Calculated properties

With r2SCAN, we obtain for WRhLaO6 (P21/c) (spin-paired calculation) a density of 7.61 g/cm³ and a cohesive energy of 6.23 eV/atom.

Calculations on Ni2NbHf (P4/nmm) with r2SCAN yield a density of 10.81 g/cm³, a cohesive energy of 5.80 eV/atom and a states at Fermi level of 0.742 per eV per atom.

Calculations on WPtCl6 (P-1) with r²SCAN+rVV10 yield a density of 4.84 g/cm³, an energy above competing phases of 100 meV/atom and a cohesive energy of 3.68 eV/atom.

With r²SCAN+U, we obtain for NbCoO4 (I41md) a density of 5.82 g/cm³.

With r2SCAN, we obtain for InGeO (P2/m) a density of 5.65 g/cm³, an energy above competing phases of 12 meV/atom and a cohesive energy of 4.06 eV/atom.

With r2SCAN, we obtain for NaNbO3 (sodium niobate) (Cmcm) a density of 4.63 g/cm³, an energy above competing phases of 74 meV/atom and a cohesive energy of 5.87 eV/atom. Experiment gives NaNbO3 (orthorhombic, Pbcm) a density of 4.55 g/cm³.

Calculations on ZrBe2La2O7 (P-421m) with r2SCAN yield a density of 5.32 g/cm³ and a cohesive energy of 6.84 eV/atom.

Calculations on Bi4SnCa4 (P3m1) with r2SCAN yield a density of 6.00 g/cm³, an energy above competing phases of 32 meV/atom, a cohesive energy of 3.11 eV/atom and a states at Fermi level of 0.11 per eV per atom.

With r2SCAN, we obtain for ZnY2SrO5 (P21/m) a density of 5.14 g/cm³, an energy above competing phases of 91 meV/atom and a cohesive energy of 5.95 eV/atom.

With r2SCAN, we obtain for WO (P-3m1) a density of 12.74 g/cm³, a cohesive energy of 6.77 eV/atom and a states at Fermi level of 0.294 per eV per atom.

With r2SCAN, we obtain for Ni2Zr5Th (P21/m) a density of 7.91 g/cm³, an energy above competing phases of 49 meV/atom, a cohesive energy of 5.64 eV/atom and a states at Fermi level of 0.98 per eV per atom.

Calculations on Co3Ni4Pd (R-3m) with r2SCAN yield a density of 9.55 g/cm³, an energy above competing phases of 77 meV/atom, a cohesive energy of 4.56 eV/atom and a states at Fermi level of 0.89 per eV per atom.

With r²SCAN+U, we obtain for OsTi2Sr2KO9 (P4mm) a density of 5.94 g/cm³ and an energy above competing phases of 15 meV/atom.

With r2SCAN, we obtain for CaAlF5 (Cmcm) a density of 3.04 g/cm³, an energy above competing phases of 45 meV/atom and a cohesive energy of 5.42 eV/atom.

Calculations on Ga4CrGe (Cm) with r2SCAN yield a density of 6.12 g/cm³, an energy above competing phases of 72 meV/atom, a cohesive energy of 3.14 eV/atom and a states at Fermi level of 0.17 per eV per atom.

Calculations on ZrInMgN3 (P3m1) with r2SCAN yield a density of 5.92 g/cm³, an energy above competing phases of 77 meV/atom, a cohesive energy of 5.06 eV/atom and a states at Fermi level of 0.03 per eV per atom.